DFT results

r²SCAN+SOC run on La₃LuO₆ (P3m1, no. 156), at a pressure of 5 GPa finished: volume per atom = 14.9 A^3/atom
rVV10 run on N₄I₃BrCl₄ (P1̄, no. 2) (remark: doubtful) finished: mh* (harmonic average over directions) = 1.145 mₑ